## OH-terminated m-HfO2(-111) (terminal OH: 2.3 nm⁻², bridging OH: 2.3 nm⁻²), C atom (in C8H20N2OTa; bonded to 2 H, N and C; one of 2 alike) of the adsorbed product of the step O-Ta(NtBu)(NEt2)2* + H2O → O-Ta(NtBu)(NEt2)(OH)* + HNEt2 (earlier: Ta(NtBu)(NEt2)3 binds at O-H and loses NEt2 as HNEt2), θ = 0.76 nm⁻²
r2SCAN ΔSCF on r2SCAN+rVV10 geometries results
remark: not checked against measurements; the product may have lower forms
core-level C 1s binding-energy shift (relative to C bonded to 2 H, N and C in gaseous Ta(NtBu)(NEt2)3, a mean over 6 such atoms): 0.16 eV
initial-state part of the C 1s shift (relative to C bonded to 2 H, N and C in gaseous Ta(NtBu)(NEt2)3, a mean over 6 such atoms): 0.87 eV
final-state (screening) part of the C 1s shift (relative to C bonded to 2 H, N and C in gaseous Ta(NtBu)(NEt2)3, a mean over 6 such atoms): -0.71 eV